PBEsol on r2SCAN geometries run on Sn_W substitutional defect in amorphous W39Si23N38, arithmetic mean over sites (remark: not checked against measurements; a learned potential made the glass; some hops end in hardly any well; only 1 site gave a value; sites were chosen for an easy hop of the host's atom) finished: activation energy of the vacancy hop relative to that of W itself (difference in barriers minus vacancy binding) = -0.08 eV
r2SCAN meta-GGA run on Mg_W substitutional defect in amorphous WSi2, arithmetic mean over sites (remark: not checked against measurements; a learned potential made the glass; only 2 sites gave a value; sites were chosen for an easy hop of the host's atom) finished: activation energy of the vacancy hop relative to that of W itself (difference in barriers minus vacancy binding) = -2.08 eV